First-principles data

1. MnFe4Al3 [P4/mmm]: r²SCAN formation enthalpy -0.1 eV atom⁻¹
2. ScHf2Sb [Cmcm]: r²SCAN formation enthalpy -0.6 eV atom⁻¹
3. LaTeCl [No. 62]: r2SCAN+rVV10 formation enthalpy -2.4 eV atom⁻¹
4. Y4Mg3Pt2 [P2/m]: r²SCAN formation enthalpy -0.7 eV atom⁻¹
5. NiCo3As3S5 [No. 146]: r²SCAN formation enthalpy -0.4 eV atom⁻¹
6. Hf2Pd3Zn [No. 164]: r²SCAN formation enthalpy -0.7 eV atom⁻¹
7. Rh4AlGe3 [No. 146]: r²SCAN formation enthalpy -0.6 eV atom⁻¹
8. Hg2CdSe3 [No. 9]: r²SCAN formation enthalpy -0.4 eV atom⁻¹
9. margarosanite (Ca2PbSi3O9): r²SCAN formation enthalpy -3.0 eV atom⁻¹
10. Sr3NiZn2 [No. 62]: r²SCAN formation enthalpy -0.1 eV atom⁻¹
11. Mn13Fe3 [Amm2]: r²SCAN formation enthalpy 0.0 eV atom⁻¹
12. Be2PN3 [Cmc21]: HSE formation enthalpy -1.1 eV atom⁻¹
13. Mn3V2O8 (manganese orthovanadate) [No. 64]: r²SCAN formation enthalpy -2.4 eV atom⁻¹
14. SrNiSn4 [No. 63]: r2SCAN+rVV10 formation enthalpy -0.3 eV atom⁻¹
15. La5Si3 [No. 12]: r²SCAN formation enthalpy -0.7 eV atom⁻¹
16. TbTi4N6 [No. 63]: GGA-PBEsol formation enthalpy -1.7 eV atom⁻¹
17. MgIr6Al5 [No. 71]: r²SCAN formation enthalpy -1.0 eV atom⁻¹
18. Na2Pt3Ga5 [Ibam]: r²SCAN formation enthalpy -0.6 eV atom⁻¹
19. ZnAu2F8 [P21/c]: r2SCAN+rVV10 formation enthalpy -1.6 eV atom⁻¹
20. Ba2SrTi2O7 [No. 139]: HSE formation enthalpy -3.2 eV atom⁻¹
21. SrO3 [No. 41]: r²SCAN formation enthalpy -1.5 eV atom⁻¹
22. HgS2 [No. 61]: HSE formation enthalpy -0.1 eV atom⁻¹
23. LaCu2Ge2 [No. 139]: r²SCAN formation enthalpy -0.6 eV atom⁻¹
24. Sc2GeTe4 [No. 12]: r²SCAN formation enthalpy -1.0 eV atom⁻¹